First-principles data

[r2SCAN meta-GGA] tetragonal C2CeRh (#78): average QTAIM atomic volume of Ce = 19.1 Å^3, average QTAIM atomic volume of Rh = 18.0 Å^3, average QTAIM atomic volume of C = 10.8 Å^3
[r2SCAN meta-GGA] MnCuZnGa (F-43m): average QTAIM atomic volume of Mn = 12.3 Å^3, average QTAIM atomic volume of Cu = 13.2 Å^3, average QTAIM atomic volume of Zn = 13.4 Å^3, average QTAIM atomic volume of Ga = 15.2 Å^3
[r2SCAN meta-GGA] Heusler GaNi2Ta: average QTAIM atomic volume of Ni = 12.8 Å^3, average QTAIM atomic volume of Ta = 13.4 Å^3, average QTAIM atomic volume of Ga = 12.9 Å^3
[r2SCAN meta-GGA] monoclinic AgAu2Mg2 (#12): average QTAIM atomic volume of Mg = 5.9 Å^3, average QTAIM atomic volume of Ag = 21.7 Å^3, average QTAIM atomic volume of Au = 27.0 Å^3
[r2SCAN meta-GGA] θ-CuAl2 (I4/mcm): average QTAIM atomic volume of Cu = 20.5 Å^3, average QTAIM atomic volume of Al = 11.3 Å^3
[r2SCAN meta-GGA] YPd6Sn (P4/mmm): average QTAIM atomic volume of Y = 13.2 Å^3, average QTAIM atomic volume of Pd = 17.4 Å^3, average QTAIM atomic volume of Sn = 15.5 Å^3
[r2SCAN meta-GGA] tetragonal Ba2Ga4Pt3Rh (#115): average QTAIM atomic volume of Ba = 23.8 Å^3, average QTAIM atomic volume of Rh = 20.9 Å^3, average QTAIM atomic volume of Pt = 25.9 Å^3, average QTAIM atomic volume of Ga = 15.2 Å^3
[r2SCAN meta-GGA] tetragonal B2Fe5SiTa2 (#127): average QTAIM atomic volume of Ta = 12.1 Å^3, average QTAIM atomic volume of Fe = 10.7 Å^3, average QTAIM atomic volume of Si = 11.7 Å^3, average QTAIM atomic volume of B = 7.8 Å^3
[r2SCAN meta-GGA] monoclinic Fe2Pd5Pt4 (#10): average QTAIM atomic volume of Fe = 9.6 Å^3, average QTAIM atomic volume of Pd = 15.2 Å^3, average QTAIM atomic volume of Pt = 17.3 Å^3
[r2SCAN+U] Ca2AgCoF8 (Cmmm): average QTAIM atomic volume of Ag = 18.3 Å^3, average QTAIM atomic volume of Ca = 11.9 Å^3, average QTAIM atomic volume of Co = 8.1 Å^3, average QTAIM atomic volume of F = 15.5 Å^3
[r2SCAN meta-GGA] orthorhombic Ca2GePd (#38): average QTAIM atomic volume of Ca = 15.8 Å^3, average QTAIM atomic volume of Pd = 34.5 Å^3, average QTAIM atomic volume of Ge = 34.5 Å^3
[r2SCAN meta-GGA] tetragonal Ga2Rh2Y (#139): average QTAIM atomic volume of Y = 15.8 Å^3, average QTAIM atomic volume of Rh = 20.4 Å^3, average QTAIM atomic volume of Ga = 15.8 Å^3